Computed values

With DFT (PBEsol), we obtain for Sc<sub>5</sub>AuAg<sub>4</sub> (P4/mmm, no. 123) an E<sub>form</sub> of -0.41 eV per atom.
With MACE-MPA-0 (machine-learned potential), we obtain for InAl<sub>4</sub>PAs<sub>4</sub> (Imm2, no. 44) an E<sub>form</sub> of -0.45 eV per atom.
With DFT-LDA, we obtain for Cd<sub>3</sub>Sn<sub>3</sub>S<sub>4</sub>Se<sub>2</sub> (C2/m, no. 12) (remark: doubtful: it includes the strain energy of another functional's geometry) an E<sub>form</sub> of -0.49 eV per atom.
Calculations on Pd<sub>6</sub>AuCu<sub>2</sub>Sn<sub>3</sub> (Pmmm, no. 47) with r2SCAN meta-GGA yield an E<sub>form</sub> of -0.35 eV per atom.